| Compound | Symmetry | System | Method | Bader charge on Gd for defect charge state q = 0 [e] |
|---|---|---|---|---|
| Ga3AlP4 | P-43m | substitutional Gd impurity at the Al site (Gd_Al), an ordered alloy | r2SCAN | 1.70 |